Crystal & Space group & System & Method & Remark & Result \\
\hline
LaCu2Bi2S2O4 & I4/mmm & neutral missing sulfur atom, periodic cell with 33 atoms & rVV10 & - & density of electronic states g(E) within roughly 0.4 eV on either side of the Fermi level 0.258 states/eV per atom \\
HfPd2Te6 & P-3m1 & tin replacing palladium, on 1 of 8 sublattice sites & r²SCAN+D3(BJ) & - & substitution energy E_sub 0.49 eV \\
Y2Sc2CSb2 & I4/mmm & bismuth replacing antimony, on 1 of 10 sublattice sites & BEEF-vdW & - & density of electronic states g(E) within roughly 0.4 eV on either side of the Fermi level 0.724 states/eV per atom \\
Nb3S4 & P-3m1 & - & r²SCAN+D3(BJ)-ATM+SOC & - & formation energy from the elements -1.32 eV atom⁻¹ \\
Zr8Al2C3N3 & P-3m1 & neutral missing nitrogen atom (site 1 of 2), relative to the pure elements, supercell of 48 atoms & r²SCAN & - & E_f 3.65 eV \\
Hf3TiIn & Cmcm & tantalum replacing hafnium (site 2 of 3), with 3.33% tantalum & r²SCAN & - & density of electronic states g(E) within roughly 0.4 eV on either side of the Fermi level 0.911 states/eV per atom \\
ordered Li3Ba2Ta0.5Nb0.5N4 & C2 & - & HSE06 & - & average volume per atom 15.3 Å^3/atom \\
L21 TiCu2Al & - & rhenium replacing copper, on 1 of 16 sublattice sites & rev-vdW-DF2 & - & density of electronic states g(E) within roughly 0.4 eV on either side of the Fermi level 0.434 states/eV per atom \\
Sc4Ge2N & I4/mmm & - & BEEF-vdW & - & density of electronic states g(E) within roughly 0.4 eV on either side of the Fermi level 0.677 states/eV per atom \\
K2PtAs2 & Cmcm & (100)-oriented surface, thickness t = 12.6 Å & r²SCAN & doubtful: the gap is so narrow that the bands may be crossed or inverted & calculated minimum direct band gap 0.118 eV \\
AgCu3Al2 & P3m1 & (11-20)-oriented surface, thickness t = 6.9 Å & r²SCAN & - & electron work function 4.28 eV \\
Li2MgTiO4 & I-4m2 & (100)-oriented surface, thickness t = 10.1 Å & HSEsol & - & calculated bandgap energy 3.52 eV \\
La2Pd3AgP4 & P-4m2 & - & vdW-DF2 & - & formation energy from the elements -0.74 eV atom⁻¹ \\
Mg2SnSiN4 & I-42m & Ge substituting for Si, 1 in 5 & r²SCAN+rVV10 & - & substitution energy E_sub 2.42 eV \\
La2PbI2 & R-3m & sheet, 2 layers & rVV10 & - & cleavage energy 0.27 J/m2 \\
Ga2Al4N3As3 & P3m1 & neutral missing nitrogen atom (next to 4 Al), periodic cell with 36 atoms & SCAN & - & density of electronic states g(E) within roughly 0.4 eV on either side of the Fermi level 0.148 states/eV per atom \\
TiNb4Ge3 & I4/mcm & (101)-oriented surface, thickness t = 4.5 Å & HSE06 & - & calculated bandgap energy 0.00 eV \\
ordered Mg0.25Cd0.75S0.5Te0.5 & Cm & - & HSE06 & - & a 14.44 Å; unit-cell parameter b 4.370 Å; length of lattice vector c 7.560 Å; density 4.826 g cm⁻³; nearest-neighbor distance averaged over all atoms 2.593 Å; angle between the a and c axes of the conventional cell 100.8 degrees \\
Rh7Al & Fm-3m & neutral missing rhodium atom (next to 12 Rh), periodic cell with 32 atoms & r²SCAN & - & average outward breathing displacement of the defect's nearest neighbours -0.009 Å; largest host-atom relaxation distance 0.009 Å \\
Rh2Au3Zn4 & P-3m1 & (10-10) surface, 3.7 Å film & r²SCAN & doubtful & density of electronic states g(E) within roughly 0.2 eV on either side of the Fermi level 0.355 states/eV per atom \\
Ir3Cu & P4/mmm & neutral copper-on-iridium antisite defect (next to 12 Ir), periodic cell with 32 atoms & HSE06 & - & density of electronic states g(E) within roughly 0.4 eV on either side of the Fermi level 0.628 states/eV per atom \\
Rb2MgHF3 & Immm & (100)-oriented surface, thickness t = 10.1 Å & LDA & - & conduction band minimum below the vacuum level 1.06 eV \\
CaAu2GaAl & P4/nmm & (100)-oriented surface, thickness t = 4.3 Å & r²SCAN & - & surface energy 0.92 J/m2 \\
ordered ScAs0.375P0.125Sb0.5 & I4/mmm & - & r²SCAN+SOC & - & calculated bandgap energy 0.00 eV \\
InSnI3 & Cmcm & - & HSE06 & - & a 4.604 Å; unit-cell parameter b 15.21 Å; length of lattice vector c 11.77 Å \\
ZrTaPtGe2 & Cm & - & r²SCAN+SOC & - & density of electronic states g(E) within roughly 0.4 eV on either side of the Fermi level 0.450 states/eV per atom \\
Zr3CuAl3Si2 & P-62m & (10-10)-oriented surface, thickness t = 5.8 Å & PBEsol & - & surface energy 1.93 J/m2 \\
BaIn2Te4 & I422 & - & r²SCAN+D3(BJ)-ATM & - & calculated bandgap energy 1.22 eV \\
stannite Cu2ZnGeSe4 & I-42m & Ga substituting for Zn, 1 in 4 & r²SCAN+SOC & - & substitution energy E_sub 0.73 eV \\
CsRbMn2Br6 & P-6m2 & - & SevenNet-l3i5 (machine-learned potential) & not the ground state & formation energy from the elements -1.33 eV atom⁻¹ \\
ordered Cd0.8Zn0.2S & - & (010)-oriented slab, thickness ≈ 10 Å, indexed as {110} in the underlying cubic cell, Te substituted for the outermost S & PBEsol & - & calculated minimum direct band gap 0.817 eV \\
Rh2CoAl & - & (11-20) film, about 8 Å thick, with Pt for the outermost Al & HSE06 & - & net spin moment 0.85 μB/atom \\